Sc<sub>7</sub>Y<sub>3</sub>O<sub>14</sub> (Cm), (10-3) facet / r²SCAN / surface energy σ: 1.39 J/m2
Cu<sub>2</sub>Pd<sub>2</sub>Lu<sub>5</sub> (I4/mmm), (001) facet / r²SCAN / surface energy σ: 1.00 J/m2
AgGaGe2O6 (C2/c), (110) surface / r²SCAN / surface energy σ: 0.70 J/m2
ordered In<sub>1.5</sub>Ga<sub>0.5</sub>O<sub>3</sub> (R-3), (11-23) facet / r²SCAN / surface energy σ: 1.29 J/m2
Ir<sub>4</sub>Fe<sub>2</sub>MgSc (P4/mmm), (111) facet / r²SCAN / surface energy σ: 2.37 J/m2
Mg3CdV4F16 (Immm), (101) surface / r2SCAN+U (remark: may be polar) / surface energy σ: 0.77 J/m2
Cu<sub>2</sub>Ti<sub>2</sub>O (P-3m1), (01-12) facet / r²SCAN / surface energy σ: 1.19 J/m2
(110)-oriented orthorhombic Hg2ScIn3Sn2S12 surface (Imm2) / r2SCAN+rVV10 / surface energy σ: 0.52 J/m2